Computed values

ωB97M-V/SMD//B3LYP-D4 with 12 explicit outer waters run on [Au(CH2N5)2]⁻ in aqueous solution, linear, singlet, ligand bound by 2 ring N; ligand, in any protonation state: 5-aminotetrazolate finished: sum of IAO charges on the outer-shell water molecules = -0.49 e
ωB97M-V/SMD//B3LYP-D4 with 12 explicit outer waters run on aqueous [WF(OH)4(H2O)]⁻, octahedral, triplet finished: sum of IAO charges on the outer-shell water molecules = -0.27 e
ωB97M-V/SMD//B3LYP-D4 with 12 explicit outer waters run on aqueous [Sn(C3H2O4)(OH)3(H2O)]⁻, octahedral, singlet, ligand bound by 2 carboxyl O; ligand, in any protonation state: malonate finished: sum of IAO charges on the outer-shell water molecules = -0.28 e
ωB97M-V/SMD//B3LYP-D4 with 12 explicit outer waters run on [TeO2(C2H4NO2)2(OH)]⁻ in aqueous solution, octahedral, singlet, ligand bound by 2 amine N and 1 carboxyl O; ligand, in any protonation state: glycinate finished: sum of IAO charges on the outer-shell water molecules = -0.35 e
ωB97M-V/SMD//B3LYP-D4 with 12 explicit outer waters run on [Fe(C2H3O2)3(H2O)3] species in an aqueous medium, octahedral, sextet, ligand bound by 3 carboxyl O; ligand, in any protonation state: acetate finished: sum of IAO charges on the outer-shell water molecules = 0.02 e
ωB97M-V/SMD//B3LYP-D4 with 12 explicit outer waters run on aqueous [Pd(C2H3O2)2(H2O)2], square planar, singlet, ligand bound by 2 carboxyl O; ligand, in any protonation state: acetate finished: sum of IAO charges on the outer-shell water molecules = -0.03 e